formula  symmetry  case  functional  remark  result
the reactant complex of the gas-phase abstraction Rh(C2H4)2(acac) + OH → Rh(CH3C(O)CHC(CH2)O)(C2H4)2 + H2O  -  doublet; acac: acetylacetonate  ωB97X-D3(BJ)  -  ΔS with respect to the free reactants at 298 K and 1 bar -131.3 J/(mol K); length of the additional Rh-O bond between the two reactants 2.10 Å; Mayer bond order for the additional inter-reactant Rh-O bond 0.85; net Hirshfeld charge on the first reactant moiety 0.34 e; integrated spin density on the atoms of reactant 1 0.74
gaseous Ti(SiCl3)Cl3  -  name: trichloro(trichlorosilyl)titanium  PBE0-D3(BJ)//ωB97X-D3(BJ)  not checked against measurements  IP_vert 9.66 eV; adiabatic ionisation potential (AIP) for forming the rearranged cation 7.56 eV; EA_vert 2.61 eV; adiabatic EA 3.25 eV; vertical photodetachment energy of the anion 3.66 eV
aqueous oxidation of the Si-H bond of Si(OSiH3)3-H (a cluster model of silicon's native oxide) by H2O2 with F⁻  -  stepwise oxidation by 1 molar preassociated etchant with 3 added explicit waters  ωB97M-V/SMD//B3LYP-D4  this method missed its lab check; probably too high, as this functional overestimates saddles with a long O-O bond  overall free-energy barrier ΔG‡ (25 °C, largest climb from the reactants or any earlier minimum) 114.0 kJ/mol; log10(k_Eyring/s⁻¹) per bond at 25 °C with 1 mol/L pre-associated etchant -7.2
borophosphosilicate glass (BPSG) with 3 B and 2 P atoms per 14 Si atoms (Si28B6P4O75 cell)  -  one Ne atom, most stable site in a single supercell, center 2.86 Å from the nearest unperturbed host atom, shortest guest–host distance d(Ne–O) = 2.88 Å, static  r2SCAN+rVV10  the glass is a bond-switching model  rigid-host harmonic ω_max of the guest 90 cm-1; harmonic vibrational frequency of the guest's 2nd highest mode with the glass atoms frozen 60 cm-1; 3rd highest guest harmonic frequency in the frozen-host approximation 40 cm-1
CH2CHCH2(a) → CH2CCH2(a) + H(a) on the Cu(111) facet  -  -  RPBE//rev-vdW-DF2  not checked against measurements  reaction energy for separately adsorbed reactants and products 1.06 eV
cubic CdCoLa4  F-43m, No. 216  r²SCAN geometry  HSE06 + Boltzmann transport with a constant mean free path  the same calculation in r2SCAN missed its lab check  ordinary RH at 295 K (low-field limit, negative if electron-like) -11.3 ×10⁻¹⁰ m³/C
a-In–Ga–Zn–O with cation ratio In:Ga:Zn = 3:1:1  -  O atom (bonded to 1 Ga and 2 Zn; 3.11 Å from the defect) at an O vacancy (charge 0; the missing O was bonded to 2 In and 1 Zn; nearest metals In at 1.3 Å, In at 2.2 Å, Zn at 2.8 Å, Ga at 3.2 Å and In at 3.5 Å)  r2SCAN  not checked against measurements; a learned potential made the glass; includes a lasting rearrangement of the glass; with the core hole its sign may differ  initial-state O 1s core-level binding energy shift relative to the O average in the defect-free film 0.27 eV; initial-state O 1s core-level binding energy shift relative to the same atom in the defect-free structure 0.39 eV
TiN(111) fully covered by NH groups sitting where the next N atoms would be  -  aniline adsorbed, 0.93 nm² supercell  rev-vdW-DF2//r2SCAN+rVV10  not checked against measurements  molecular adsorption energy (negative if bound) -0.50 eV
B33 HfPt  Cmcm  axes a < c < b  RPBE  the lattice has imaginary phonons at 295 K in one or more functionals  unit-cell parameter a 3.426 Å; b 10.422 Å; unit cell dimension c 4.338 Å
hexagonal Ag5Sr  P6/mmm, No. 191  r²SCAN geometry  r2SCAN + spin-orbit coupling + Boltzmann transport with a constant mean free path  not checked against measurements  transverse orbital magnetoresistance Δρ/ρ at Bλ = 100 T nm (averaged over three axes) 3.7 %; transverse orbital magnetoresistance Δρ/ρ at Bλ = 1000 T nm (averaged over three axes) 65 %; longitudinal orbital MR (three-axis average, field × mean free path = 100 T nm) 1.9 %; longitudinal orbital MR (three-axis average, field × mean free path = 1000 T nm) 26 %
adsorbate-free MgO(100)  -  reaction Mg(acac)2* + 2 H* (on O) → Mg vacancy holding 2 H + Mg(acac)2(g) at a top Mg atom (originally bonded to 5 O), 1.41 nm² surface cell  r2SCAN+rVV10  not checked against measurements; a state may be metastable; crowded by its periodic images  etch product desorption energy 2.67 eV
Ru (0001), bare  -  reaction Hf(MeCp)2Me(OMe) → C14H19HfO* + H* (by C-H scission; Hf(MeCp)2Me(OMe) = methoxo(methyl)bis(methylcyclopentadienyl)hafnium) at a full inhibitor layer of acetic acid (bound by AcOH → C2H3O2* + ½ H2; 7.6 per nm²), 1.57 nm² slab cell, gas phase at 10 Pa  transition-state theory on r2SCAN+rVV10  not checked against measurements; from a constrained structure, not a true saddle; the final products' energy is unknown; the inhibitors move aside, over an unknown barrier; with estimated vibrations  log10 of the net rate per site in s⁻¹ at 150 °C, for this reaction in the absence of competing ones -47.3; log10 of the net rate per site in s⁻¹ at 250 °C, for this reaction in the absence of competing ones -39.2; log10 of the net rate per site in s⁻¹ at 350 °C, for this reaction in the absence of competing ones -33.6
h-BN on monolayer MoS2  -  B atom (bonded to 3 N at 1.44 Å; 5.1 Å into the h-BN from the interface) in a stack  r2SCAN ΔSCF on HSE06+D3(BJ) geometries  atoms' shifts narrowly missed their lab check; one small model of the interface  core-level B 1s binding-energy shift (relative to the mean line inside the h-BN) 0.00 eV
β-Si3N4  P63/m  C on Si's site next to O on N's site, charge -2, spin 1/2, on the N site with 3 Si at a mean 1.74 Å, about C1 symmetry, nucleus: Si with 1 O at 1.64 Å, 3 N at 1.75 to 2.08 Å and 1 C at 1.95 Å, 1.95 Å from the atom with the most spin  PBEsol on HSE06 geometries  the isotropic part lacks core polarization  isotropic hyperfine constant a(²⁹Si) 28.6 MHz; A_dip(²⁹Si) (A∥ = A_iso + 2A_dip) 1.03 MHz
the reactant complex of the gas-phase oxidative addition Rh(C2H4)Cp + SiH2Cl2 → RhH(SiHCl2)(C2H4)Cp  -  singlet  PBE0-D3(BJ)//ωB97X-D3(BJ)  not checked against measurements  relative enthalpy at 298 K (vs. separated reactants) -69.3 kJ/mol
tetragonal NTi2  P4_2/mnm, No. 136  vacancy-assisted Si migration, Ti-site substitutional–vacancy pair, vacancy also on the Ti site  optB86b-vdW on r2SCAN geometries  not checked against measurements  vacancy–solute binding energy, positive for attraction 0.48 eV